Calculated properties

compound & symmetry & system & method & result \\
\hline
tetragonal YOF & - & (100) surface plane, 3.8 Å film & PBEsol & ionization potential 5.74 eV \\
Y2ScGaN4 & R-3m & Ca substituting for Y, 1 in 8 & r2SCAN & substitution energy 2.61 eV \\